First-principles data

MgZn2WO6 (space group R3), Cu substituting for Zn (3-fold site), 1 in 8 by DFT (r2SCAN) → lattice constant a 5.157 Å, lattice constant c 13.83 Å, mean distance from the doped site to its 3 nearest neighbours 1.975 Å, change in volume per atom -0.241 %
Ni8 P2 Sc1 (space group C2/m, monoclinic) by hybrid DFT (HSE06) → density of states within about 0.4 eV of the Fermi level 0.468 states/eV per atom
Mn1 Pt8 (space group I4/mmm, tetragonal), neutral carbon interstitial, 27 atoms/cell by DFT (PBEsol) → largest shift of a host atom 0.088 Å
N1 V2 Zn1(11-20) surface (space group R-3m, rhombohedral), thickness t = 5.7 Å by PBEsol+DMFT → largest lasting moment of a d shell in the paramagnet 0.511 μB, largest instantaneous moment of a d shell 1.956 μB, mass enhancement of the quasiparticles 1.414
Au2In (space group Cmc21), (100) surface, 8.8 Å film by vdW-DF-cx → theoretical band gap 0.00 eV
fluorite-type PtSn2 (space group Fm-3m), Sb substituting for Sn, 1 in 16 by hybrid DFT (HSE06) → density of states within about 0.4 eV of the Fermi level 0.313 states/eV per atom
Hf2Zr3MoN6 (space group P31m), neutral Hf vacancy, 36-atom cell, from the pure elements by DFT (PBEsol) → formation energy 4.98 eV
Na2 Ni1 O4 Pd1 (space group P2/m, monoclinic), copper on the palladium site, with 16.7% copper by hybrid DFT (HSE06) → density of states within about 0.4 eV of the Fermi level 0.016 states/eV per atom, net spin moment of the cell 13 μB, largest spin moment on one atom 1.727 μB
In1 Te1, neutral vacancy on the tellurium sublattice in a sheet, 36 atoms/cell by DFT (LDA) → ionization potential 5.36 eV
Al1 As1 C2 Nb4 (space group P-6m2, hexagonal), neutral vacancy on the arsenic sublattice, 32-atom cell, chemical potentials of the pure elements by optB86b-vdW (remark: doubtful: it includes the strain energy of another functional's geometry) → formation energy 2.34 eV
Mg1 O4 Ru1, slab cut parallel to the (001) plane, ~8 Å slab cut parallel to {101} of the tetragonal parent structure, with S occupying the outermost O sites by HSE03 → largest spin moment on one atom 1.276 μB
Cd2 Hg1 Te3, slab cut parallel to the (100) plane, film thickness ca. 14 Å, Miller–Bravais indices {11-20} in the hexagonal parent, Se substitution at the outermost Te positions by PBEsol+D3 → electron affinity 4.35 eV
As7 Ga3 In4 (space group Cm, monoclinic), mercury on the indium site (site 3 of 4), substituted fraction x = 1/12 by OFR2 (remark: doubtful: it includes the strain energy of another functional's geometry) → substitution energy 1.25 eV
Co2 Cu6 Pd3 Pt5 (space group P1, triclinic) by EAM (force field) → elastic Debye temperature 275.5 K
Mo4MgAl19 (space group P1), close pair by DFT (PBEsol) → density of states within about 0.4 eV of the Fermi level 0.242 states/eV per atom
Bi4 O4 Se3 (space group Amm2, orthorhombic) by SCAN+rVV10 (remark: doubtful) → hole mass (harmonic mean over directions) 0.439 m_e
Ag4 Co1 Sc5(101) surface (space group P4/mmm, tetragonal), thickness t = 9.6 Å by BEEF-vdW → work function 3.69 eV
Cd4 Mg1 Te5(11-20) surface (space group R3m, rhombohedral), thickness t = 6.9 Å by DFT (r2SCAN) → electron affinity 3.50 eV
F6 Sr1 Te1(010) surface (space group C2/m, monoclinic), thickness t = 9.5 Å by r2SCAN+D3(BJ)+SOC → surface energy 0.46 J/m²
Na3H2I (space group Immm), (010) surface, 9.4 Å film by hybrid DFT (HSE06) → electron affinity 0.99 eV
Ba1 La3(10-10) surface (space group R-3m, rhombohedral), thickness t = 10.8 Å by AM05 → work function 1.49 eV
Ir2 Rh1 S8 (space group P-1, triclinic) by DFT (PBEsol) → density of states within about 0.4 eV of the Fermi level 0.353 states/eV per atom, energy of mixing from Ir3S8 and Rh3S8 in the R-3 structure 1.063 meV/atom
Cr2 Mn1 O8 (space group P-3, trigonal), 2D sheet, 2 monolayers by DFT (r2SCAN) → mean electron effective mass 2.30 electron masses
Ag3 As2 Cs1 Rb2 (space group R-3m, rhombohedral) by DSH → theoretical band gap 2.27 eV
ZrV2Ga4 (space group I4/mmm), (101) surface, 12.0 Å film by DFT (r2SCAN) → density of states within about 0.2 eV of the Fermi level 0.594 states/eV per atom
Ag1 Au4 In1 (space group C2/m, monoclinic) by DFT (r2SCAN) → density of states within about 0.4 eV of the Fermi level 0.283 states/eV per atom
Mo1 Ta3(100) surface (space group Pmma, orthorhombic), thickness t = 9.2 Å by DFT (PBEsol) → surface energy 2.74 J/m²
In1 Pt4 (space group C2/c, monoclinic), cadmium on the indium site, substituted fraction x = 1/6 by DFT (PBEsol) (remark: doubtful: it relaxed to a cell whose proportions differ from the given one's by over 8%) → density of states within about 0.4 eV of the Fermi level 0.648 states/eV per atom
Ba1 Fe1 O5 Sr2, slab cut parallel to the (010) plane, ≈12-Å-thick layer with the outermost O substituted by Se, indices in the ordered crystal's lattice basis by DFT (PBEsol) (remark: doubtful) → work function 4.15 eV
TaNbGe (space group Pnma), (001) surface, 8.4 Å film by HSE03 → theoretical band gap 0.00 eV
La2 Rh4 Si3 Ti1 (space group C222, orthorhombic), zinc on the silicon site (4-fold site), substituted fraction x = 1/9 by DFT (PBEsol) → density of states within about 0.4 eV of the Fermi level 0.705 states/eV per atom
BaSr3O4 (space group Pm-3m), S substituting for O (next to 6 Sr), 1 in 16 by r2SCAN+D4 → substitution energy 1.65 eV